Relaxed structures from a DFT study of these cases:
- interstitial C in Ru2Si (Pnma)
- off-center C on Si's site in Ru2Si (Pnma)
- interstitial C next to a vacancy of Ru in Ru2Si (Pnma)

They can include metastable forms and reference structures, such as a clean host or a free molecule. Learned potentials proposed many of the starting structures, and made any amorphous part.

A periodic cell (CRu127Si64), relaxed in r2SCAN:
192
Lattice="0 0 -14.7835 -10.5343 -8.0128 -7.3918 -10.5343 8.0128 7.3918" pbc="T T T"
Si -11.605 -7.018 -19.2
Ru -12.295 -5.013 -17.99
Ru -7.101 -5.015 -17.982
Si -9.529 -5.02 -17.761
Ru -5.302 -3.005 -17.093
Ru -10.616 -7.026 -16.908
Ru -15.86 -3.005 -16.906
Ru -10.621 -3.005 -16.894
Ru -7.976 -3.005 -16.377
Ru -13.241 -3.005 -16.348
Si -12.116 -5.017 -15.497
Si -6.831 -5.022 -15.53
Si -17.369 -0.979 -15.475
Si -12.116 -0.993 -15.497
Si -6.831 -0.988 -15.53
Si -1.582 -1 -15.496
Ru -9.665 -5.019 -15.271
Ru -14.927 -1.005 -15.272
Ru -9.665 -0.991 -15.271
Ru -4.386 -1.019 -15.296
Ru -6.135 -3.005 -14.376
Ru -11.426 -7.038 -14.292
Ru -16.665 -3.005 -14.283
Ru -11.411 -3.005 -14.293
Si -14.214 -3.005 -14.062
Si -8.952 -3.005 -14.091
Ru -13.09 -5.003 -13.211
Ru -7.822 -5 -13.232
Ru -18.365 -1.003 -13.208
Ru -13.09 -1.006 -13.211
Ru -7.822 -1.01 -13.232
Ru -2.565 -1.012 -13.215
Ru -10.455 -5.01 -12.657
Ru -15.727 -0.989 -12.651
Ru -10.455 -0.999 -12.657
Ru -5.189 -1.017 -12.672
Si -6.335 -3.005 -11.854
Si -11.591 -6.99 -11.816
Si -16.856 -3.005 -11.809
Si -11.589 -3.005 -11.811
Si -16.866 1.012 -11.785
Si -11.591 0.981 -11.816
Si -6.3 0.996 -11.808
Ru -14.047 -3.005 -11.573
Ru -8.79 -3.005 -11.591
Ru -19.324 0.996 -11.573
Ru -14.028 1.04 -11.597
Ru -8.753 0.989 -11.566
Ru -3.528 0.993 -11.572
Ru -12.297 -5.006 -10.602
Ru -7.012 -5.001 -10.614
Ru -17.549 -1 -10.598
Ru -12.297 -1.004 -10.602
Ru -7.012 -1.008 -10.614
Ru -1.769 -1.006 -10.605
Ru -12.202 2.998 -10.583
Ru -6.993 3.004 -10.592
Si -9.471 -5.004 -10.363
Si -14.748 -0.979 -10.378
Si -9.471 -1.006 -10.363
Si -4.225 -1.002 -10.351
Si -9.428 3.005 -10.353
Si -4.213 3.001 -10.369
Si -14.601 3.064 -10.365
Ru -10.599 -7.019 -9.523
Ru -15.868 -3.005 -9.526
Ru -10.618 -3.005 -9.526
Ru -5.354 -3.005 -9.517
Ru -15.863 1.043 -9.533
Ru -10.599 1.009 -9.523
Ru -5.344 0.998 -9.506
Ru -10.57 5.008 -9.454
Ru -13.244 -3.005 -8.961
Ru -7.995 -3.005 -8.99
Ru -18.512 0.985 -8.961
Ru -13.238 1.003 -8.972
Ru -7.967 0.998 -8.951
Ru -2.712 0.991 -8.955
Ru -13.239 5.008 -8.986
Ru -7.947 5.008 -8.934
Si -12.118 -5.008 -8.112
Si -6.856 -5.001 -8.121
Si -17.372 -1.003 -8.111
Si -12.118 -1.002 -8.112
Si -6.856 -1.008 -8.121
Si -1.559 -1.019 -8.14
Si -12.116 3.003 -8.104
Si -6.835 2.982 -8.084
Ru -9.67 -5.013 -7.884
Ru -14.924 -0.989 -7.894
Ru -9.67 -0.997 -7.884
Ru -14.92 3.022 -7.904
Ru -9.658 2.995 -7.868
Ru -4.392 3.008 -7.88
Ru -9.658 7.021 -7.868
Ru -4.406 -0.981 -7.85
Ru -11.421 -7.017 -6.912
Ru -16.678 -3.005 -6.905
Ru -11.419 -3.005 -6.901
Ru -6.224 -3.005 -6.903
Ru -16.675 1.006 -6.912
Ru -11.421 1.007 -6.912
Ru -6.147 0.959 -6.853
Ru -11.426 5.008 -6.915
Si -14.228 -3.005 -6.682
Si -8.968 -3.005 -6.699
Si -19.49 1.003 -6.668
Si -14.221 1.017 -6.685
Si -8.968 0.999 -6.666
Si -3.712 1.026 -6.671
Si -14.213 5.008 -6.681
Si -8.971 5.008 -6.664
Ru -13.104 -5.014 -5.828
Ru -7.855 -4.999 -5.819
Ru -2.558 -1.068 -5.795
Ru -18.343 -0.989 -5.812
Ru -13.104 -0.996 -5.828
Ru -7.855 -1.01 -5.819
Ru -13.099 3.015 -5.823
Ru -7.831 3.006 -5.816
Ru -10.481 -5.02 -5.271
Ru -15.719 -0.995 -5.272
Ru -10.481 -0.989 -5.271
Ru -15.724 3.02 -5.28
Ru -10.466 3.011 -5.258
Ru -5.193 2.992 -5.259
Ru -10.466 7.005 -5.258
Ru -5.203 -1.065 -5.186
Si -6.497 -3.005 -4.456
Si -16.821 -3.005 -4.412
Si -11.599 -3.005 -4.41
Si -16.834 1.007 -4.416
Si -11.605 1.008 -4.417
Si -6.332 0.991 -4.393
Si -11.598 5.008 -4.416
Ru -14.049 -3.005 -4.185
Ru -8.876 -3.005 -4.193
Ru -19.287 1.015 -4.174
Ru -14.062 1.01 -4.181
Ru -8.79 1.008 -4.181
Ru -3.494 0.963 -4.205
Ru -14.055 5.008 -4.158
Ru -8.775 5.008 -4.178
Ru -17.527 -1.001 -3.201
Ru -12.295 -0.997 -3.207
Ru -7.101 -0.995 -3.198
Ru -1.667 -0.994 -3.191
Ru -12.304 3.01 -3.213
Ru -7.015 3.004 -3.206
Si -4.067 -1.061 -2.973
Si -14.747 -0.997 -2.977
Si -9.529 -0.99 -2.977
Si -14.759 3.005 -2.959
Si -9.472 3.007 -2.97
Si -4.214 2.982 -2.986
Si -9.472 7.009 -2.97
Ru -15.878 1.005 -2.115
Ru -10.616 1.016 -2.125
Ru -5.328 0.96 -2.141
Ru -10.609 5.008 -2.129
Ru -18.501 1.005 -1.559
Ru -13.247 1.012 -1.564
Ru -7.977 1.019 -1.569
Ru -2.704 1 -1.58
Ru -7.964 5.008 -1.576
Ru -13.249 5.008 -1.543
Si -12.093 3.022 -0.748
Si -6.838 3.006 -0.719
Ru -14.941 2.985 -0.458
Ru -9.648 3.015 -0.483
Ru -4.39 2.992 -0.503
Ru -9.648 7.001 -0.483
Ru -16.681 1.044 0.539
Ru -11.426 1.029 0.491
Ru -6.14 0.997 0.48
Ru -11.349 5.008 0.538
Si -19.502 1.004 0.726
Si -14.246 0.977 0.721
Si -8.956 1 0.723
Si -3.686 0.986 0.707
Si -14.427 5.008 0.693
Si -8.885 5.008 0.719
Ru -7.809 2.992 1.579
Ru -13.093 3.071 1.596
C -12.869 5.008 1.887
Ru -10.425 2.959 2.135
Ru -5.185 2.998 2.12
Ru -10.425 7.057 2.135
Ru -15.737 3.068 2.206
Si -11.318 5.008 3.09
Ru -8.751 5.008 3.221
Si -9.428 7.011 4.43

A periodic cell (CRu127Si64), relaxed in r2SCAN:
192
Lattice="0 0 -14.7835 -10.5343 -8.0128 -7.3918 -10.5343 8.0128 7.3918" pbc="T T T"
Si -11.606 -7.014 -19.198
Ru -12.299 -5.011 -17.994
Ru -7.079 -5.013 -17.997
Si -9.514 -5.017 -17.756
Ru -5.311 -3.005 -17.086
Ru -10.607 -7.023 -16.915
Ru -15.864 -3.005 -16.912
Ru -10.625 -3.005 -16.896
Ru -13.244 -3.005 -16.352
Ru -7.986 -3.005 -16.396
Si -12.111 -5.006 -15.504
Si -6.83 -5.02 -15.536
Si -17.364 -0.975 -15.472
Si -12.111 -1.003 -15.504
Si -6.83 -0.989 -15.536
Si -1.58 -0.973 -15.43
Ru -9.661 -5.016 -15.272
Ru -14.924 -1.002 -15.275
Ru -9.661 -0.994 -15.272
Ru -4.387 -1.041 -15.272
Ru -6.203 -3.005 -14.366
Ru -11.409 -7.022 -14.301
Ru -16.662 -3.005 -14.28
Ru -11.411 -3.005 -14.29
Si -14.209 -3.005 -14.067
Si -8.947 -3.005 -14.093
Ru -13.087 -5.008 -13.216
Ru -7.831 -5.009 -13.228
Ru -18.354 -0.987 -13.211
Ru -13.087 -1.001 -13.216
Ru -7.831 -1.001 -13.228
Ru -2.566 -1.02 -13.191
Ru -10.46 -5.011 -12.658
Ru -15.718 -0.982 -12.655
Ru -10.46 -0.998 -12.658
Ru -5.199 -1.025 -12.658
Si -11.556 -7.021 -11.825
Si -16.819 -3.005 -11.803
Si -11.595 -3.005 -11.804
Si -6.363 -3.005 -11.844
Si -16.848 1.018 -11.786
Si -11.556 1.011 -11.825
Si -6.314 1 -11.801
Ru -14.051 -3.005 -11.578
Ru -8.804 -3.005 -11.59
Ru -19.308 1.01 -11.583
Ru -14.017 1.044 -11.595
Ru -8.778 1.005 -11.572
Ru -3.529 0.991 -11.575
Ru -12.292 -5.02 -10.608
Ru -7.031 -5.005 -10.612
Ru -17.536 -0.996 -10.598
Ru -12.292 -0.99 -10.608
Ru -7.031 -1.004 -10.612
Ru -1.758 -1.003 -10.597
Ru -12.239 3.031 -10.573
Ru -7 2.997 -10.583
Si -9.481 -5.011 -10.365
Si -14.743 -0.975 -10.379
Si -9.481 -0.999 -10.365
Si -4.218 -0.999 -10.351
Si -14.671 3.027 -10.365
Si -9.452 3.02 -10.389
Si -4.221 2.996 -10.371
Ru -10.603 -7.017 -9.519
Ru -15.861 -3.005 -9.521
Ru -10.618 -3.005 -9.526
Ru -5.357 -3.005 -9.523
Ru -15.863 1.037 -9.52
Ru -10.603 1.007 -9.519
Ru -5.341 0.982 -9.499
Ru -10.584 5.008 -9.398
Ru -13.242 -3.005 -8.969
Ru -7.99 -3.005 -8.979
Ru -18.505 0.999 -8.967
Ru -13.239 1.021 -8.97
Ru -2.708 1.003 -8.959
Ru -7.967 0.998 -8.949
Ru -13.271 5.008 -8.88
Ru -7.939 5.008 -8.938
Si -12.129 -5.014 -8.116
Si -6.842 -5.002 -8.131
Si -17.378 -0.998 -8.108
Si -12.129 -0.996 -8.116
Si -6.842 -1.007 -8.131
Si -1.571 -0.982 -8.133
Si -6.829 2.978 -8.08
Si -12.115 2.977 -8.039
Ru -9.677 -5.014 -7.888
Ru -14.922 -0.991 -7.889
Ru -9.677 -0.996 -7.888
Ru -4.386 -1.013 -7.852
Ru -14.921 3.044 -7.88
Ru -9.65 2.999 -7.877
Ru -4.39 3.005 -7.883
Ru -9.65 7.017 -7.877
Ru -11.413 -7.004 -6.893
Ru -16.677 -3.005 -6.911
Ru -11.428 -3.005 -6.905
Ru -6.159 -3.005 -6.934
Ru -6.134 0.945 -6.851
Ru -16.675 1.011 -6.904
Ru -11.413 0.995 -6.893
Ru -11.376 5.008 -6.87
Si -14.223 -3.005 -6.683
Si -8.977 -3.005 -6.701
Si -19.489 0.995 -6.672
Si -14.223 1.023 -6.684
Si -8.963 0.993 -6.67
Si -3.703 1.017 -6.68
Si -8.938 5.008 -6.674
Si -14.363 5.008 -6.516
Ru -13.106 -5.015 -5.827
Ru -7.844 -4.983 -5.833
Ru -18.349 -0.997 -5.817
Ru -13.106 -0.995 -5.827
Ru -7.844 -1.027 -5.833
Ru -2.547 -1.036 -5.829
Ru -13.1 3.023 -5.8
Ru -7.82 2.99 -5.819
Ru -10.476 -5.009 -5.267
Ru -15.727 -0.999 -5.269
Ru -10.476 -1.001 -5.267
Ru -15.734 3.028 -5.266
Ru -10.456 3.002 -5.258
Ru -5.183 2.985 -5.263
Ru -10.456 7.014 -5.258
Ru -5.184 -1.099 -5.208
Si -6.507 -3.005 -4.475
Si -16.852 -3.005 -4.413
Si -11.604 -3.005 -4.412
Si -16.848 1.003 -4.409
Si -11.606 1.005 -4.414
Si -6.313 0.985 -4.394
Si -11.619 5.008 -4.435
Ru -14.053 -3.005 -4.185
Ru -8.876 -3.005 -4.195
Ru -19.312 0.998 -4.18
Ru -14.063 1.012 -4.184
Ru -8.774 0.993 -4.191
Ru -3.482 0.959 -4.203
Ru -8.727 5.008 -4.21
Ru -14.045 5.008 -4.126
Ru -17.535 -0.994 -3.192
Ru -12.299 -0.998 -3.211
Ru -7.079 -0.997 -3.214
Ru -1.705 -1.028 -3.181
Ru -12.292 3.006 -3.205
Ru -7.002 2.999 -3.206
Si -14.756 -0.993 -2.979
Si -9.514 -0.992 -2.973
Si -4.137 -1.024 -2.973
Si -14.752 3.003 -2.959
Si -9.453 2.998 -2.997
Si -4.209 2.979 -2.987
Si -9.453 7.018 -2.997
Ru -10.582 5.008 -2.21
Ru -15.875 1.021 -2.108
Ru -10.607 1.014 -2.132
Ru -5.329 0.966 -2.129
Ru -18.501 1.005 -1.557
Ru -13.243 1 -1.567
Ru -7.971 1.004 -1.575
Ru -2.705 0.982 -1.578
Ru -7.957 5.008 -1.583
Ru -13.251 5.008 -1.537
Si -12.105 2.985 -0.741
Si -6.844 3.001 -0.716
Ru -14.92 3.017 -0.46
Ru -9.624 3.005 -0.506
Ru -4.388 2.994 -0.497
Ru -9.624 7.011 -0.506
Ru -11.321 5.008 0.316
Ru -11.409 1.012 0.483
Ru -6.141 0.993 0.487
Ru -16.668 1.058 0.54
Si -19.497 1.01 0.721
Si -14.237 0.987 0.712
Si -8.954 1.008 0.72
Si -3.689 0.98 0.708
Si -8.906 5.008 0.734
Si -14.286 5.008 0.848
Ru -13.081 3.039 1.563
Ru -7.815 3 1.574
Ru -10.452 3.034 2.101
Ru -5.193 3.002 2.122
Ru -10.452 6.982 2.101
Ru -15.718 3.103 2.184
Si -11.935 5.008 2.484
Ru -8.743 5.008 3.226
C -12.215 5.008 4.298
Si -9.452 6.996 4.395

A periodic cell (CRu127Si64), relaxed in r2SCAN:
192
Lattice="0 0 -14.7835 -10.5343 -8.0128 -7.3918 -10.5343 8.0128 7.3918" pbc="T T T"
Si -11.602 -7.021 -19.203
Ru -12.304 -5.018 -17.985
Ru -7.119 -5.025 -17.972
Si -9.545 -5.026 -17.758
Ru -5.31 -3.005 -17.126
Ru -10.619 -7.034 -16.91
Ru -15.866 -3.005 -16.893
Ru -10.63 -3.005 -16.884
Ru -7.98 -3.005 -16.381
Ru -13.244 -3.005 -16.342
Si -12.118 -5.015 -15.495
Si -6.833 -5.03 -15.533
Si -17.358 -0.969 -15.467
Si -12.118 -0.994 -15.495
Si -6.833 -0.98 -15.533
Si -1.584 -0.992 -15.489
Ru -9.664 -5.023 -15.274
Ru -14.915 -0.991 -15.259
Ru -9.664 -0.987 -15.274
Ru -4.384 -1.02 -15.308
Ru -6.119 -3.005 -14.419
Ru -11.407 -7.029 -14.292
Ru -16.665 -3.005 -14.283
Ru -11.415 -3.005 -14.285
Si -14.217 -3.005 -14.06
Si -8.961 -3.005 -14.098
Ru -13.084 -5.004 -13.201
Ru -7.822 -4.991 -13.238
Ru -18.36 -0.995 -13.215
Ru -13.084 -1.005 -13.201
Ru -7.822 -1.019 -13.238
Ru -2.559 -1.004 -13.223
Ru -10.452 -5.01 -12.655
Ru -10.452 -1 -12.655
Ru -5.188 -1.02 -12.697
Ru -15.719 -0.992 -12.644
Si -6.414 -3.005 -11.975
Si -11.569 -6.995 -11.822
Si -16.84 -3.005 -11.805
Si -11.581 -3.005 -11.798
Si -16.881 0.994 -11.779
Si -11.569 0.985 -11.822
Si -6.295 0.986 -11.8
Ru -14.047 -3.005 -11.567
Ru -8.82 -3.005 -11.587
Ru -19.332 0.995 -11.581
Ru -14.031 1.019 -11.56
Ru -8.75 0.986 -11.568
Ru -3.522 1.002 -11.579
Ru -12.291 -5.007 -10.6
Ru -6.993 -4.979 -10.621
Ru -17.554 -1.008 -10.594
Ru -12.291 -1.002 -10.6
Ru -6.993 -1.03 -10.621
Ru -1.762 -1.012 -10.604
Ru -12.185 2.98 -10.575
Ru -6.988 2.997 -10.586
Si -9.454 -5 -10.356
Si -14.747 -0.993 -10.36
Si -9.454 -1.01 -10.356
Si -4.226 -0.983 -10.409
Si -9.441 2.997 -10.378
Si -4.227 2.994 -10.359
Si -14.565 3.067 -10.352
Ru -5.343 -3.005 -9.556
Ru -10.587 5.008 -9.565
Ru -10.589 -6.998 -9.517
Ru -15.875 -3.005 -9.512
Ru -10.618 -3.005 -9.508
Ru -15.867 1.04 -9.529
Ru -10.589 0.988 -9.517
Ru -5.335 0.973 -9.49
Ru -13.246 -3.005 -8.954
Ru -7.99 -3.005 -8.985
Ru -18.518 0.98 -8.963
Ru -13.233 0.998 -8.96
Ru -13.234 5.008 -9.024
Ru -7.957 0.999 -8.95
Ru -2.707 0.98 -8.943
Ru -7.952 5.008 -8.938
Si -12.112 -5.003 -8.109
Si -6.894 -5.016 -8.107
Si -17.378 -1.005 -8.108
Si -12.112 -1.007 -8.109
Si -6.894 -0.993 -8.107
Si -1.572 -1.024 -8.086
Si -12.119 2.995 -8.098
Si -6.824 2.973 -8.075
Ru -9.663 -5.012 -7.877
C -4.321 -3.005 -7.85
Ru -14.932 -0.988 -7.885
Ru -9.663 -0.998 -7.877
Ru -14.918 3.023 -7.916
Ru -9.661 3.003 -7.894
Ru -4.381 2.994 -7.867
Ru -9.661 7.013 -7.894
Ru -4.375 -1.019 -7.822
Ru -11.422 5.008 -6.959
Ru -11.412 -7.01 -6.905
Ru -16.679 -3.005 -6.898
Ru -11.414 -3.005 -6.891
Ru -6.184 -3.005 -6.897
Ru -16.685 1.004 -6.91
Ru -11.412 1 -6.905
Ru -6.103 0.939 -6.839
Si -14.234 -3.005 -6.678
Si -8.964 -3.005 -6.698
Si -19.486 0.992 -6.664
Si -14.232 1.017 -6.681
Si -8.967 1.006 -6.675
Si -14.183 5.008 -6.723
Si -8.971 5.008 -6.668
Si -3.657 1.006 -6.641
Ru -13.107 -5.007 -5.828
Ru -7.847 -4.99 -5.809
Ru -18.348 -0.999 -5.816
Ru -13.107 -1.003 -5.828
Ru -7.847 -1.02 -5.809
Ru -13.093 3.007 -5.831
Ru -7.826 2.999 -5.824
Ru -2.532 -1.007 -5.743
Ru -10.484 -5.019 -5.266
Ru -15.725 -0.993 -5.265
Ru -10.484 -0.99 -5.266
Ru -15.723 3.023 -5.305
Ru -10.461 3.017 -5.275
Ru -5.184 2.995 -5.252
Ru -10.461 6.999 -5.275
Ru -5.192 -1.106 -5.128
Si -6.557 -3.005 -4.451
Si -16.819 -3.005 -4.403
Si -11.612 -3.005 -4.401
Si -16.829 1.017 -4.408
Si -11.602 1.012 -4.419
Si -6.347 1.009 -4.387
Si -11.603 5.008 -4.447
Ru -14.059 -3.005 -4.176
Ru -8.907 -3.005 -4.187
Ru -19.284 1.018 -4.176
Ru -14.057 1.001 -4.187
Ru -8.798 1.008 -4.189
Ru -3.497 0.984 -4.168
Ru -14.05 5.008 -4.216
Ru -8.755 5.008 -4.189
Ru -17.523 -0.993 -3.194
Ru -12.304 -0.991 -3.201
Ru -7.119 -0.985 -3.189
Ru -1.651 -0.977 -3.183
Ru -12.296 3.016 -3.212
Ru -7.02 3.011 -3.203
Si -4.03 -1.063 -2.961
Si -14.761 -0.991 -2.967
Si -9.545 -0.984 -2.975
Si -14.76 2.986 -3.017
Si -9.477 3.01 -2.985
Si -4.213 2.996 -2.968
Si -9.477 7.006 -2.985
Ru -15.869 1.03 -2.099
Ru -10.619 1.024 -2.126
Ru -5.333 0.964 -2.137
Ru -10.595 5.008 -2.147
Ru -18.491 1.004 -1.558
Ru -13.241 1.023 -1.551
Ru -7.983 1.023 -1.571
Ru -2.699 1.006 -1.568
Ru -13.229 5.008 -1.645
Ru -7.972 5.008 -1.557
Si -12.106 3.027 -0.694
Si -6.844 3.008 -0.716
Ru -9.646 3.013 -0.49
Ru -4.398 2.991 -0.493
Ru -9.646 7.003 -0.49
Ru -14.909 3.023 -0.431
Ru -11.407 1.02 0.491
Ru -6.15 0.999 0.482
Ru -11.398 5.008 0.485
Ru -16.638 1.064 0.552
Si -19.501 0.998 0.717
Si -8.952 1.011 0.728
Si -3.698 0.986 0.711
Si -8.976 5.008 0.749
Si -14.191 0.997 0.751
Si -14.293 5.008 1.479
Ru -13.066 3.01 1.649
Ru -7.813 3.002 1.576
Ru -10.434 3.02 2.133
Ru -5.191 2.997 2.126
Ru -10.434 6.996 2.133
Ru -15.727 3.109 2.263
Si -11.731 5.008 2.926
Ru -8.72 5.008 3.222
Si -9.441 7.019 4.406
